Simulation summary

Q: What does TASK give for substitutional cadmium on the bismuth site (CdBi) in rhombohedral AlBiO3 (1 out of 8)?
A: The calculated width of the largest electronic gap close to E_F is 4.432 eV.

Task: estimate the hybrid DFT (HSE06) result for CClLa2N3 in Cmmm.
Answer: calculated width of the largest electronic gap close to E_F 2.761 eV and calculated ε(lowest unoccupied) − ε(highest occupied) 2.761 eV

Q: What does hybrid DFT (HSE06) give for a neutral fluorine monovacancy (VF) (4-fold site) in CsF3Sr in P4/mbm (40 atoms per supercell)?
A: The calculated width of the largest electronic gap close to E_F is 6.377 eV, the calculated ε(lowest unoccupied) − ε(highest occupied) is 1.311 eV, the total spin moment per cell is 1 μB and the max. atomic spin moment m_s is 0.027 μB.

Q: What does DFT (LDA) give for a neutral lithium-on-selenium antisite defect (LiSe) (3-fold site) in Cs2Li2Se4Th in C2/m (27 atoms per supercell)?
A: The calculated width of the largest electronic gap close to E_F is 1.142 eV and the calculated ε(lowest unoccupied) − ε(highest occupied) is 0.000 eV.

Q: What does DFT (r2SCAN) give for substitutional lead on the zinc site (PbZn) (site 3 of 3) in O4SiZn2-V in Imma (1 out of 8)?
A: The calculated width of the largest electronic gap close to E_F is 2.364 eV and the calculated ε(lowest unoccupied) − ε(highest occupied) is 2.364 eV.
In experiments on undoped O4SiZn2 (willemite, R-3), the band gap is 5.4 eV.

Task: estimate the hybrid DFT (HSE06) result for a neutral oxygen monovacancy (VO) (next to 3 Zn) in KNaO4Zn3 in Cm (27 atoms per supercell).
Answer: calculated width of the largest electronic gap close to E_F 2.955 eV and calculated ε(lowest unoccupied) − ε(highest occupied) 2.955 eV

Q: What does HISS give for a neutral mercury-on-zinc antisite defect (HgZn) (site 3 of 4) in ordered Cd0.375Hg0.125Zn0.5S in Pm (32 atoms per supercell)?
A: The calculated width of the largest electronic gap close to E_F is 2.383 eV and the calculated ε(lowest unoccupied) − ε(highest occupied) is 2.383 eV.

Task: estimate the DFT-PBEsol result for substitutional tellurium on the tungsten site (TeW) in Ba3O9W2 in R-3c (1 out of 4).
Answer: calculated width of the largest electronic gap close to E_F 3.415 eV and calculated ε(lowest unoccupied) − ε(highest occupied) 3.415 eV

Q: What does HSEsol give for substitutional selenium on the titanium site (SeTi) in half-Heusler GePtTi (1 out of 8)?
A: The calculated width of the largest electronic gap close to E_F is 1.365 eV and the calculated ε(lowest unoccupied) − ε(highest occupied) is 1.365 eV.

Task: estimate the hybrid DFT (HSE06) result for substitutional sulfur on the oxygen site (SO) (5-fold site) in Ba4O9Ta2 in P63/m (1 out of 18).
Answer: calculated width of the largest electronic gap close to E_F 4.352 eV and calculated ε(lowest unoccupied) − ε(highest occupied) 4.352 eV

Q: What does M06-HF give for BaO9Si4 in P-6c2?
A: The calculated width of the largest electronic gap close to E_F is 12.50 eV and the calculated ε(lowest unoccupied) − ε(highest occupied) is 12.50 eV.

Task: estimate the HLE16 result for CdCl6Rb4 in R-3c.
Answer: calculated width of the largest electronic gap close to E_F 5.390 eV and calculated ε(lowest unoccupied) − ε(highest occupied) 5.390 eV

Task: estimate the r²SCAN+rVV10 result for a neutral Al vacancy in YSc2AlN4 in R-3m (32-atom cell) (remark: doubtful: the moment doesn't fit the electron count, so bands are partly filled on this k-mesh).
Answer: calculated width of the largest electronic gap close to E_F 0.442 eV and calculated ε(lowest unoccupied) − ε(highest occupied) 0.000 eV

Q: What does DFT-PBEsol give for a neutral magnesium-on-tin antisite defect (MgSn) in MgO4SnZn in Imma (28 atoms per supercell) (remark: doubtful: the moment doesn't fit the electron count, so bands are partly filled on this k-mesh)?
A: The calculated width of the largest electronic gap close to E_F is 1.925 eV and the calculated ε(lowest unoccupied) − ε(highest occupied) is 0.000 eV.

Q: What does DFT-PBEsol give for Ge substituting for Ga in MgGaAlO4 in C2/m (1 in 6) (remark: doubtful: the cell isn't fully relaxed)?
A: The calculated width of the largest electronic gap close to E_F is 2.804 eV and the calculated ε(lowest unoccupied) − ε(highest occupied) is 0.000 eV.

Task: estimate the hybrid DFT (HSE06) result for substitutional tellurium on the selenium site (TeSe) in GeSe2 in I-42d (1 out of 32).
Answer: calculated width of the largest electronic gap close to E_F 2.487 eV and calculated ε(lowest unoccupied) − ε(highest occupied) 2.487 eV
Measurements on undoped GeSe2 (amorphous, glass) find an optical gap of 2.24 eV (approximate).